First-principles data

Compound  Case  Functional  Remark  Hf 4f7/2 binding energy (referenced to the vacuum level of the adsorbate-free surface, calibrated to one measured line) [eV]
clean m-HfO2(-111)  surface Hf atom (bonded to 6 O, and to Cl of the adsorbate; 1.1 Å below the adsorbate-free surface's top heavy atom; one of 2 alike) beside intact adsorbed AlCl3, at a coverage of 0.76/nm²  r2SCAN ΔSCF on r2SCAN+rVV10 geometries  its lab check passed, but had no case like this; its calibration, in a metal, may not carry over; less sure for a transition metal in a compound  21.77